First-principles data

| Compound | Space group | Functional | Remark | Cell volume per atom [Å³ per atom] |
|---|---|---|---|---|
| MgCd2Ga | Cmcm | DFT-PBEsol | doubtful | 20.0 |